DFT results

InAs (F-43m, cubic), APB on (110), with in-plane displacement from the ideal configuration, p-type, carrier density 10×10²⁰ cm⁻³
functional: LDA on r²SCAN geometries
remark: not checked against measurements
fault energy per unit area: 294 mJ/m²

PdCu (Pm-3m, cubic), APB on (112), R = 1/2[11-1]
functional: RPBE on r²SCAN geometries
remark: the same calculation in r2SCAN missed its lab check
fault energy per unit area: 174 mJ/m²

(111) intrinsic SF in a zincblende Ga0.5Al0.5As mixed crystal with randomly distributed alloy atoms, unsegregated
functional: r2SCAN meta-GGA
remark: this method missed its lab check
stacking fault energy: 37.4 mJ/m²

InP (F-43m, cubic), CTB on (111), rotation twin, 3% tensile strain normal to the plane, including the work done against that constant stress
functional: HSE06 on r²SCAN geometries
remark: not checked against measurements
fault energy per unit area: 6.2 mJ/m²